DFT results

According to SevenNet-l3i5 (machine-learned potential), a neutral Ga-on-C antisite (site 1 of 2) in Hf8Ga2C3N3 (P-3m1) (48-atom cell, from the pure elements) has a formation energy of 3.77 eV.